First-principles data

Task: estimate the GGA-PBE result for MnFeNaO₄ (Imma) (-1.5% uniaxial strain parallel to [001]).
Answer: density of states within about 0.4 eV of the Fermi level 0.360 states/eV per atom, spin polarisation near the Fermi level -8.41 %, largest spin moment on one atom 3.838 μB, energy relative to the unstrained cell 0.536 meV/atom and uniaxial stress, positive in tension -1.059 GPa

Task: estimate the revPBE result for Fe₃Bi₃S₈ (R3̄m).
Answer: density of states within about 0.4 eV of the Fermi level 0.655 states/eV per atom, spin polarisation near the Fermi level -60.14 % and largest spin moment on one atom 3.458 μB

Q: What does DFT-LDA give for Mo₂WNbGe₈ (Pmmm) (-1% uniaxial strain parallel to [100])?
A: The density of states within about 0.4 eV of the Fermi level is 0.297 states/eV per atom.

Task: estimate the rev-vdW-DF2 result for ordered PdTe₀.₅Se₁.₅ (Pc) (under biaxial strain of -3% in the (001) plane).
Answer: density of states within about 0.4 eV of the Fermi level 0.507 states/eV per atom and energy relative to the unstrained cell 7.198 meV/atom

Q: What does GGA-PBE give for WCoP (Pnma) (under biaxial strain of +1.2% in the (001) plane)?
A: The density of states within about 0.4 eV of the Fermi level is 0.630 states/eV per atom, the energy relative to the unstrained cell is 4.775 meV/atom and the mean in-plane stress, positive in tension is 5.183 GPa.

Task: estimate the revPBE+D3(BJ) result for ordered SnS₀.₇₅Se₀.₂₅Te (P3m1) (shear strain of +5.4% between the [112̄0] and [11̄00] directions) (remark: doubtful: the average over energy may be far from the value at the Fermi level itself, and can even change the other way).
Answer: density of states within about 0.4 eV of the Fermi level 0.399 states/eV per atom

Q: What does PW91 give for Ru7Si4 (P-6m2) (on the lattice of Ni7Si4)?
A: The density of states within about 0.4 eV of the Fermi level is 0.861 states/eV per atom.

Task: estimate the GGA-PBEsol result for Ti₂WHfO₈ (Pm) (+1% (001) biaxial strain, out-of-plane dimension fixed) (remark: doubtful).
Answer: density of states within about 0.4 eV of the Fermi level 0.434 states/eV per atom

Q: What does GGA-PBEsol give for CrTiRu2O8 (P2/m) (on the lattice of WTiRu2O8) (remark: doubtful)?
A: The density of states within about 0.4 eV of the Fermi level is 0.717 states/eV per atom.

Q: What does GGA-PBE give for MoW₂NbS₈ (P3m1) (remark: doubtful)?
A: The density of states within about 0.4 eV of the Fermi level is 0.186 states/eV per atom.

Task: estimate the WC result for NiPd₅Te₆ (P3̄m1) (-2.25% uniaxial strain parallel to [0001]).
Answer: density of states within about 0.4 eV of the Fermi level 0.586 states/eV per atom

Q: What does WC give for a 2D sheet of Cl (chlorine)?
A: The density of states within about 0.4 eV of the Fermi level is 0.413 states/eV per atom.

Q: What does rSCAN give for Ga₄As₂N₃Sb₃ (Cm) (remark: doubtful)?
A: The density of states within about 0.4 eV of the Fermi level is 0.214 states/eV per atom.

Q: What does GGA-PBE give for Nb₄TaZrN₆ (P3m1)?
A: The density of states within about 0.4 eV of the Fermi level is 0.249 states/eV per atom.

Q: What does PBE+D3(BJ) give for ordered NbW₀.₅Mo₀.₅S₄ (Cm) (remark: doubtful)?
A: The density of states within about 0.4 eV of the Fermi level is 0.438 states/eV per atom.

Q: What does GGA-PBEsol give for GeBiSbTe4 (C2/m) (remark: doubtful: the average over energy may be far from the value at the Fermi level itself, and can even change the other way)?
A: The density of states within about 0.4 eV of the Fermi level is 0.441 states/eV per atom.